First-principles data

| compound | symmetry | case | functional | isomer shift against NpAl2 (Np) [mm/s] |
|---|---|---|---|---|
| TlCuNpTe3 | Cmcm | 237Np Mössbauer spectrum | r2SCAN+rVV10 | 7 |
| monoclinic Na3Pb2NpSe6 | C2/m, monoclinic | Np-237 Moessbauer spectrometry | r2SCAN+rVV10 | -8 |